Calculated properties

| Formula | Space group | Method | Remark | Mixing energy relative to Na2S and K2S in the Fm-3m structure [meV per atom] |
|---|---|---|---|---|
| ordered K0.75Na1.25S | P-43m | DFT (PBEsol) | doubtful: the cell and its end members may not have kept one structure | 47.94 |